* LaYPtCu (Amm2): HSE06 mean density of states in a window of roughly ±0.2 eV centred on E_F 0.611 states/eV per atom, mean carrier speed at the Fermi energy 4.601 10⁵ m/s
* SrPdGa3 (I4mm, tetragonal): r²SCAN mean density of states in a window of roughly ±0.2 eV centred on E_F 0.385 states/eV per atom, Drude plasma energy ħω_p averaged over directions 5.838 eV, intraband plasma frequency ω_p (E ∥ ab) 6.073 eV, intraband plasma energy for polarisation parallel to the c axis 5.335 eV, direction-averaged ρλ 12.30 10⁻¹⁶ Ω m², ρλ figure of merit for basal-plane transport 11.11 10⁻¹⁶ Ω m²